Simulation summary

| Formula | System | Functional | Remark | Quadrupole coupling C_Q of ⁶⁷Zn [MHz] |
|---|---|---|---|---|
| low-density amorphous InGaZnO4 (5.24 g/cm³) | Zn atom (bonded to 4 O at 1.89 to 2.11 Å), defect-free quenched configuration #6 | r2SCAN with semicore states | such values missed their lab check; a learned potential made the glass; the sign means little, as η is near 1 | -28.7 |